DFT results

- Ba2AuZn3Al4 (space group P-4m2): r²SCAN bandgap calculated with spin–orbit coupling (SOC) 0.00 eV
- RbK2VF6 (space group P2_1/c): r²SCAN+U shifted to the HSE06 gap refractive index extrapolated to infinite wavelength 1.43, electronic dielectric constant 2.04, refractive index at 589 nm 1.44, long-wavelength refractive-index anisotropy 0.005, birefringence (λ = 589 nm) 0.006, Abbe's number 85
- InVF6 (space group R-3): r²SCAN+U μ0M 0.21 T
- Ta2MnPt9 (space group P4/mmm): r²SCAN (remark: metallic, and in good metals electrons carry most of the heat) bulk/shear modulus ratio 2.25, compressional wave velocity 4.56 km/s, transverse sound velocity 2.41 km/s, average speed of sound 2.69 km/s, Debye temperature 322 K, glass limit of κ_lat 0.84 W/(m K)
- C12H13CsO9 (space group P-1): r²SCAN+rVV10 shifted to the HSE06 gap absorption threshold for vertical transitions at α = 1 μm⁻¹ 5.61 eV, computed offset of the absorption onset above the band gap 0.04 eV, absorption threshold for vertical transitions at α = 10 μm⁻¹ 6.49 eV, direct optical absorption coefficient α at λ = 589 nm 0.00 per μm, ideal PCE at 0.5 μm absorber thickness (direct transitions only) 0.0 %
- SrPdTe (space group P6_3/mmc): r²SCAN+rVV10 DOS at EF with SOC 0.001 per eV per atom
- NiTi3Sb2(PO4)6 (space group R3): r²SCAN+U electron DOS effective mass 20 m_e, effective density of states for electrons at T = 300 K 2.3e+21 per cm³, splitting between the lowest CB and the next like-spin CB 0.00 eV, exchange splitting between the conduction band minima of the two spin channels 0.04 eV, density of states effective mass of holes 13 m_e, hole effective density of states (Nv) at 300 K 1.1e+21 per cm³
- Rh3Pt2Cu (space group C2/m): r²SCAN Rh-4d N(EF) per eV per Rh atom 1.43, Pt-5d N(EF) per eV per Pt atom 0.95, Cu-3d N(EF) per eV per Cu atom 0.38
- LiRhS2 (space group P-3m1): HSE computed lowest direct bandgap 2.19 eV, bandgap calculated with spin–orbit coupling (SOC) 1.95 eV
- Fe2IrZn (space group P4/mmm): r²SCAN DOS at EF with SOC 0.46 per eV per atom, atomisation energy per atom including spin-orbit effects 4.41 eV/atom
- Y6FeAs2 (space group Pmc2_1): r²SCAN Fe local moment -2.62 μB
- K5H3F2 (space group C2/m): r²SCAN nearest-neighbour K–F distance 2.69 angstrom, nearest-neighbour K–H distance 2.73 angstrom